First-principles data

orthorhombic YAgHfS4 (011) surface (Imma, #74), outermost layer a half-occupied layer of Y, subsurface Ag | r2SCAN | calculated electronic band gap of the surface 1.08 eV
trigonal NiGa2S4 (0001) surface (P-3m1, #164), outermost layer S, subsurface Ga | r2SCAN+rVV10 | atom-projected moment m of the Ni atoms closest to the surface 1.41 μB
tetragonal V3CrMn4 (110) surface (P4/mmm, #123), outermost layer V3CrMn4, subsurface V3CrMn4 | r2SCAN | surface energy γ 2.13 J/m²
tetragonal SrCu2Ge2 (101) surface (I4/mmm, #139), outermost layer a half-occupied layer of Sr, subsurface Cu | r2SCAN | work function 2.48 eV
CaNb2O3(PO4)2 (C2/c), (100) surface, ending in half a plane of CaO over O, from the bulk band edges | HSE06 | E_vac − E_VBM 7.35 eV
rhombohedral SrCaSe2 (10-14) surface (R-3m, #166), outermost layer SrCaSe2, subsurface SrCaSe2 | r2SCAN+rVV10 | calculated electronic band gap of the surface 2.50 eV
trigonal AlGeO3 (10-10) surface (P-31m, #162), outermost layer AlO2, subsurface Ge2O2, from the bulk band edges | r2SCAN | conduction band minimum below the vacuum level 2.84 eV
orthorhombic Mg3Nb2O8 (Cmce, #64), O_i center | r2SCAN with HSE06 band edges | E(+2/+1) - E_VBM 0.86 eV | E_CBM - E(+2/+1) 5.25 eV | E(+1/0) - E_VBM 2.29 eV | E_CBM - E(+1/0) 3.82 eV | E(0/-1) - E_VBM 3.03 eV | E_CBM - E(0/-1) 3.08 eV
hexagonal PrCuSi (P63/mmc, #194), neutral V_Cu center, μ_Cu at the Cu-rich limit | r2SCAN | formation energy 1.23 eV
β-PbTeO3 (110) surface, outermost layer a half-occupied layer of Pb2Te2, subsurface O | r2SCAN | surface energy γ 0.37 J/m²
Mg2HgS3 (Fdd2), Hg on S's site, site 16b at 0.01 0.42 0.88 | HSE06 (remark: further charges may be stable) | E(+2/0) - E_VBM 2.02 eV | E_CBM - E(+2/0) 0.72 eV | E(0/-2) - E_VBM 2.73 eV | E_CBM - E(0/-2) 0.01 eV
A-type Dy2O3, V_Dy center | r2SCAN with HSE06 band edges (remark: further charges may be stable) | number of unpaired electrons outside 4f shells in charge state +2 1 | number of unpaired electrons outside 4f shells in charge state +1 0.00 | number of unpaired electrons outside 4f shells in charge state -1 0.00 | number of unpaired electrons outside 4f shells in charge state -3 0.00
brannerite-type ZnV2O6, Zn_V center | r2SCAN with HSE06 band edges | E(-2/-3) - E_VBM 2.15 eV | E_CBM - E(-2/-3) 1.67 eV
Cs3Pr2PmS6 (C2/m), Zr on Pm's site | DD-RSH-CAM (remark: further charges may be stable; 4f levels left out) | E(+1/0) - E_VBM 3.31 eV | E_CBM - E(+1/0) 0.40 eV
beta-NaFeO2-type CdGeN2, V_N center, site 4a: 0.11 0.16 0.42 | r2SCAN with HSE06 band edges (remark: further charges may be stable) | E(+3/+1) - E_VBM 0.58 eV | E_CBM - E(+3/+1) 1.68 eV | E(+1/0) - E_VBM 2.25 eV | E_CBM - E(+1/0) 0.02 eV
orthorhombic Hf3NiSb7 (001) surface (Pnma, #62), outermost layer Sb, subsurface HfNiSb, Sb and Sb | r2SCAN | work function 4.59 eV